{"formula": "zinc oxide (ZnO)", "case": "(V_Zn + Ga_Zn) complex, charge 0, spin 1/2, about C1 symmetry, nucleus: Zn with 4 O at 1.94 to 2.00 Å, 2.0 Å from the atom with the most spin", "xc": "PBEsol on HSE06 geometries", "remark": "the isotropic part lacks core polarization", "isotropic ⁶⁷Zn hyperfine coupling a [MHz]": -13.5, "axial ⁶⁷Zn hyperfine coupling b (A∥ = a + 2b) [MHz]": -2.01}